Q: What does HSE06-D3(BJ)//r2SCAN+rVV10 give for the reaction O-H* + Hf(NMe2)4 → O-Hf(NMe2)3* + HNMe2 (Hf(NMe2)4 = tetrakis(dimethylamido)hafnium) at a full inhibitor layer of butanethiol (bound by BuSH → C4H9S* + H*; 0.7 per nm²) on dehydrated surface of amorphous SiO2 bearing strained, exposed Si centers and 1.4 free OH groups per square nanometer (cell footprint 1.45 nm²) (remark: not checked against measurements; one patch of a glass that a learned potential made; the slab has a lower form)?
A: The ΔEr for forming the adsorbed products from the non-interacting reactants is -2.27 eV and the energy of the separated products relative to the separated reactants is -1.69 eV.

Task: estimate the optB88-vdW//rev-vdW-DF2 result for IrCl* → Ir* + Cl* on O-precovered Ir(111) (9.7 O/nm²) (1.03 nm² of surface per periodic cell) (remark: this method puts whole depositions too far uphill; the layer rearranges into a higher form than its reference, and a lower one may exist; the search may have missed a lower arrangement of the layer).
Answer: energy change of the surface reaction, each species adsorbed on its own 0.68 eV

Q: What does optB88-vdW//rev-vdW-DF2 give for the reaction Rh(cod)(Cp)* → Rh(cyclo[CH2CH2CHCHCH2CHCHCH])(Cp)* + H* on Rh(111) (cod: 1,5-cyclooctadiene) (remark: this method puts whole depositions too far uphill; a bond is so stretched that an adsorbate may be little more than its pieces)?
A: The energy change of the surface reaction, each species adsorbed on its own is -1.47 eV.

Task: estimate the optB88-vdW//rev-vdW-DF2 result for SiH3SiH2(ads) → SiH3(ads) + SiH2(ads) on Ru(10-15) (remark: not checked against measurements; an adsorbate has partly split).
Answer: energy change of the surface reaction, each species adsorbed on its own -0.52 eV

Task: estimate the rev-vdW-DF2//r2SCAN+rVV10 result for the reaction SiH4 → SiH3* + H* on H-capped germanium (100)-(2×1) surface, one H on each atom of the dimers (cell footprint 1.28 nm²) (remark: not checked against measurements).
Answer: ΔEr for forming the adsorbed products from the non-interacting reactants -0.09 eV

Q: What does r2SCAN+rVV10//rev-vdW-DF2 give for the reaction MoOBr2* → MoOBr* + Br* on Mo(110) (remark: this method puts whole depositions too far uphill)?
A: The energy change of the surface reaction, each species adsorbed on its own is -0.72 eV.

Task: estimate the optB88-vdW//rev-vdW-DF2 result for the reaction Ti(NH2)CpCl* → Ti(NH2)(Cp)* + Cl* on N/Ti-terminated TiN(100) (remark: this method puts whole depositions too far uphill).
Answer: energy change of the surface reaction, each species adsorbed on its own 0.71 eV

Task: estimate the ωB97M-V//r2SCAN+rVV10 result for the etch step *Ga + *OH + HCl(g) → *Ga-Cl + H2O(g) (HCl turning OH into H2O) on GaN(0001) (0.75 ML OH + 0.25 ML H2O, occupying all Ga top sites) (simulation cell with a 1.05 nm² cross-section parallel to the surface) (remark: not checked against measurements; other bonds change too; the polar slab has an unscreened field; the surface is metastable, as it has a lower form).
Answer: net reaction energy including product desorption, relative to the separated reactants -0.23 eV and reaction energy from the separated reactants to the adsorbed products, before desorption -0.57 eV